{"formula": "B diffusion along the coincidence interface of Rh(111) with Ta-terminated WC-type TaN(0001)", "case": "matched at 16:13 surface cells, rotated by 13.9°, TaN strained by 1.5% and 1.5%", "xc": "r2SCAN", "remark": "this method missed its lab check; an idealized interface", "ΔE_sub of B relative to the most stable B state there [eV]": 0.90, "relative energy of interstitial B, referenced to the most stable B state there [eV]": 0.00}
{"formula": "diffusion of boron atoms along the Σ9 coincidence-site-lattice symmetric tilt boundary (221)[1-10] in fcc rhodium", "xc": "r2SCAN", "remark": "this method missed its lab check", "ΔE_sub of B relative to the most stable B state there [eV]": 1.14, "relative energy of interstitial B, referenced to the most stable B state there [eV]": 0.00}